Calculated properties

LAK on r2SCAN geometries run on amorphous InGaO_x (In/Ga = 1/5), Ga atom (bonded to 5 O; 3.46 Å from the defect) at interstitial H (charge -1; as H on metal; nearest metals Ga at 1.5 Å, Ga at 2.7 Å, Ga at 2.8 Å, Ga at 2.9 Å and Ga at 3.1 Å) (remark: such values missed their lab check; a learned potential made the glass; usually not the lowest form at this charge) finished: quadrupole coupling C_Q of ⁷¹Ga = -18.6 MHz
HSE06 on r2SCAN geometries run on amorphous GaZnO_x (Ga/Zn = 5/1), Ga atom (bonded to 4 O; 3.04 Å from the defect) at an O vacancy (charge 0; the missing O was bonded to 3 Ga; nearest metals Ga at 1.6 Å, Ga at 1.7 Å, Ga at 2.1 Å, Zn at 2.8 Å and Ga at 3.0 Å) (remark: such values missed their lab check; a learned potential made the glass) finished: quadrupole coupling C_Q of ⁷¹Ga = 18.0 MHz